Computed values

When CaRh in Pm-3m is calculated with r²SCAN, the theoretical density is 6.09 g/cc, the decomposition energy (negative if stable) is 134 meV atom⁻¹, the E_coh is 4.03 eV/atom and the D(E_F) is 0.53 per eV per atom. We ran r²SCAN on LaZn2PN4 in I-42m, tetragonal and found that its theoretical density is 6.20 g/cc, its decomposition energy (negative if stable) is -64 meV atom⁻¹ and its E_coh is 4.55 eV/atom. We ran r²SCAN on TbY2Ni in Pnma, orthorhombic and found that its theoretical density is 6.19 g/cc, its decomposition energy (negative if stable) is 2 meV atom⁻¹ and its D(E_F) is 0.94 per eV per atom. When Cs24SrPr7O24 in Cm, monoclinic is calculated with r²SCAN0, the theoretical density is 4.87 g/cc and the decomposition energy (negative if stable) is 88 meV atom⁻¹. When perovskite CeScO3 is calculated with r²SCAN, the theoretical density is 5.90 g/cc, the decomposition energy (negative if stable) is -32 meV atom⁻¹ and the E_coh is 7.09 eV/atom. We ran r²SCAN+U on Ca(VO)2(PO4)2 in Fdd2, orthorhombic and found that its theoretical density is 3.63 g/cc and its decomposition energy (negative if stable) is -18 meV atom⁻¹. As measured, MgCO3 (R-3c) has a density of 2.958 g/cm³ (magnesite) and a cohesive energy of 2725 kJ/mol, or 5.649 eV per atom (standard enthalpy of atomisation). We ran r²SCAN on magnesite (MgCO3) and found that its theoretical density is 3.02 g/cc, its decomposition energy (negative if stable) is -150 meV atom⁻¹ and its E_coh is 5.78 eV/atom. We ran r²SCAN on CuInGeSe4 in I-4, tetragonal and found that its theoretical density is 5.39 g/cc, its decomposition energy (negative if stable) is -2 meV atom⁻¹ and its E_coh is 3.35 eV/atom. As measured, NaSbO3 (brizziite, R-3) has a density of 4.95 g/cm³ (calculated from X-ray cell). When perovskite NaSbO3 in Pnma is calculated with r²SCAN, the theoretical density is 5.67 g/cc, the decomposition energy (negative if stable) is 49 meV atom⁻¹ and the E_coh is 4.17 eV/atom. We ran r²SCAN on LiPdCu in P4mm and found that its theoretical density is 7.78 g/cc, its decomposition energy (negative if stable) is 59 meV atom⁻¹, its E_coh is 3.41 eV/atom and its D(E_F) is 0.23 per eV per atom. When CoTe (B8, P63/mmc) is measured, the density is 8.77 g/cm³. We ran r²SCAN+rVV10 on CoTe in F-43m and found that its theoretical density is 6.02 g/cc and its E_coh is 3.70 eV/atom. We ran r²SCAN on Tl3NbO4 in P63, hexagonal and found that its theoretical density is 6.53 g/cc, its decomposition energy (negative if stable) is 23 meV atom⁻¹ and its E_coh is 4.71 eV/atom. We ran r²SCAN+rVV10 on Ti5Rh6In in P2/m, monoclinic and found that its theoretical density is 9.03 g/cc, its decomposition energy (negative if stable) is 11 meV atom⁻¹, its E_coh is 5.97 eV/atom and its D(E_F) is 0.47 per eV per atom. Measurements on Nd2Zr2O7 (Fd-3m) find a density of 6.34 g/cm³. When Nd2Zr2O7 in Fd-3m, cubic is calculated with r²SCAN, the theoretical density is 6.30 g/cc and the decomposition energy (negative if stable) is -27 meV atom⁻¹. We ran r²SCAN+rVV10 on Sc3SnO in P4/mbm, tetragonal and found that its theoretical density is 5.12 g/cc, its decomposition energy (negative if stable) is 50 meV atom⁻¹, its E_coh is 5.47 eV/atom and its D(E_F) is 0.61 per eV per atom. When MnZr2N3 in C2/m, monoclinic is calculated with r²SCAN, the theoretical density is 6.57 g/cc, the decomposition energy (negative if stable) is 37 meV atom⁻¹, the E_coh is 6.31 eV/atom and the D(E_F) is 0.21 per eV per atom.